BeAu₂SiTeSe₃ in #1 / hybrid DFT (HSE06) (remark: doubtful: it includes the strain energy of another functional's geometry) / E_form -0.30 eV per atom
Ta₃Tl₂S₆ in #155 / DFT (r2SCAN) / E_form -1.11 eV per atom
Fe3Pd3Mn2 in Pmmm, -1.6% biaxial strain in the (001) plane / DFT (r2SCAN) (remark: not the ground state) / density of states within about 0.2 eV of the Fermi energy 0.565 states/eV per atom / near-EF spin polarization -56.52 % / maximum local spin moment 3.957 Bohr magnetons / E_strained − E_unstrained 5.089 meV/atom / avg. in-plane stress (+ = tension) -3.822 GPa
B₂PAs in #156, +1.2% biaxial strain in the (0001) plane / DFT (PBEsol) / volume 12.9 Å^3/atom
TiTaNbCo in #216, on the lattice of TiTaMoCo / TM / magnetization M 0.00 μB per atom
IrCo₂CuGa₄ in #166 / DFT (r2SCAN) (remark: doubtful: a missing or small moment may come from starting with too little spin, or none) / density of states within about 0.2 eV of the Fermi energy 0.517 states/eV per atom / C11 288.3 GPa / C12 151.2 GPa / C13 128.0 GPa / C33 324.8 GPa / C44 20.76 GPa
TlGeTe₃ in #11, at 1.5 GPa / DFT (LDA) (remark: doubtful: the cells may differ in a second way, such as a distortion that only some of them made, so their differences needn't come from the stated change) / density of states within about 0.2 eV of the Fermi energy 0.424 states/eV per atom
TaNbSn₄ in #97, +4.5% biaxial strain in the (110) plane, other dimensions held / DFT (PBEsol) / density of states within about 0.2 eV of the Fermi energy 0.654 states/eV per atom / E_strained − E_unstrained 65.28 meV/atom / avg. in-plane stress (+ = tension) 9.279 GPa
Pd₃Ta₂S₈ in #164 / rVV10 / volume 24.8 Å^3/atom
TiGeO4 in I-4 / hybrid DFT (HSE06) / unit-cell parameter a 5.623 Å / c 8.089 Å / density ρ 2.396 g/cm³ / average distance from each atom to its closest neighbor 1.744 Å / shortest center-to-vertex distance in the O coordination polyhedron 1.734 Å / first-shell O bond distance (max.) 1.792 Å
Sr2IrCu in R3m / optB86b-vdW (remark: doubtful: it includes the strain energy of another functional's geometry) / E_form -0.17 eV per atom
Ba₂SbTaO₆ in #12 / hybrid DFT (HSE06) / mean bond length between the Sb site and its 6 nearest neighbours 2.280 Å
MgCd₅Te₆ in #156 / SevenNet-0 (machine-learned potential) / volume 36.1 Å^3/atom
YScCS in #186 / DFT (PBEsol) / C33 256.0 GPa / C44 85.30 GPa / Poisson's ratio (Voigt–Reuss–Hill average) 0.222 / longitudinal sound speed in the polycrystalline material 7.254 km/s / isotropic aggregate VS 4.336 km/s / Debye temperature from elastic constants 558.7 K
1T-VS₂, at 1.5 GPa / SCAN+rVV10 / volume 16.5 Å^3/atom
NbGeO₄ in #65, +1% biaxial strain in the (001) plane / SCAN / density of states within about 0.2 eV of the Fermi energy 0.235 states/eV per atom
TiW2Al6 in C222, at 6 GPa / vdW-DF / calculated band gap 0.00 eV
Cs₃NaS₂ in #115 / hybrid DFT (HSE06) / calculated direct gap Eg,dir 2.711 eV
LaSc₆AlN₈ in #12 / PET-OMAD-S (machine-learned potential) / E_form -1.72 eV per atom
NbInF₃ in #221 / DFT (PBEsol) / volume 15.4 Å^3/atom
Zn₃InFeO₆ in #160 / DFT (PBEsol) / E_form -1.46 eV per atom
BaMgAg₂Nb₂O₈ in #147 / DFT (PBEsol) (remark: doubtful: two programs disagree under PBEsol) / E_form -2.25 eV per atom
MnFe2Al in P4/mmm / DFT (LDA) / E_MCA/V (easy axis positive) -0.312 MJ/m³ / μ_orb of the most magnetic element 0.015 Bohr magnetons / Poisson's ratio (Voigt–Reuss–Hill average) 0.368
PtAuAg₁₀ in #8, +0.8% uniaxial strain along [010] / DFT (LDA) / density of states within about 0.4 eV of the Fermi energy 0.294 states/eV per atom
K2AgAuCl5F in Fmm2 / hybrid DFT (HSE06) / calculated direct gap Eg,dir 1.794 eV
RuCoCuAl in #99, +6.75% shear strain between [001] and [110] / HSE12s (remark: doubtful: the run may have ended in a false, metastable or unconverged electronic or spin state) / density of states within about 0.2 eV of the Fermi energy 0.273 states/eV per atom / near-EF spin polarization -26.95 % / maximum local spin moment 1.858 Bohr magnetons
InHF2 in P63/mmc / DFT (PBEsol) / C13 23.93 GPa / C33 32.83 GPa / C44 2.37 GPa / longitudinal sound speed in the polycrystalline material 2.849 km/s
TiNb₃CN₃ in #156 / DFT (PBEsol) / volume 10.5 Å^3/atom
CdZn₄O₅ in #139, -1% biaxial strain in the (001) plane / hybrid DFT (HSE06) / calculated direct gap Eg,dir 3.224 eV
PbHg₃TeSe₃ in #8 / DFT (PBEsol) / E_form -0.20 eV per atom
Ru₄Ni₂Pd₃ in #71 / MACE-MPA-0 (machine-learned potential) / E_form 0.17 eV per atom
LiYBr₄ in #10, +2% uniaxial strain along [010] / rev-vdW-DF2 / calculated direct gap Eg,dir 2.956 eV